Computed values

* IrInS (space group Pmn2<sub>1</sub>, No. 31): GGA-PBEsol atomic volume 18.0 A^3/atom
* Sc<sub>3</sub>GaN<sub>4</sub> (space group Pmmm, No. 47), +2.4% (010) biaxial strain: r²SCAN cell parameter a 3.221 Å, unit-cell parameter b 4.415 Å, c lattice constant 6.395 Å, D<sub>calc</sub> 4.758 g/cm³, mean nearest-neighbour (NN) spacing 2.208 Å, min. Sc–1NN distance 2.208 Å
* ZnTiF6 (space group Fm-3m), -1.5% biaxial strain in the (001) plane: GGA-PBEsol energy relative to the unstrained structure 4.775 meV per atom, average in-plane normal stress (+ tensile, − compressive) -3.661 GPa
* Mg<sub>3</sub>Rh<sub>2</sub>PtIn<sub>3</sub> (space group P-62m, No. 189): LDA formation enthalpy -0.49 eV per atom